formula	symmetry	system	theory	remark	energy relative to the R3m order with 40% unlike pairs [meV/atom]
ZrTeFI	Pm	-	PET-MAD-S 1.6+D3(BJ) (machine-learned potential)	-	20.94
La2SrBaN2O2	#160	R3m order with 20% unlike pairs	optB88-vdW	doubtful: it includes the strain energy of another functional's geometry	0.820